Computed values

Calculations on In4Pt16CeLa3 in P-43m, #215 with HSE06 (remark: doubtful: it includes the strain energy of another functional's geometry) yield an energy of mixing from CePt4In and LaPt4In in the F-43m structure of 2.100 meV/atom.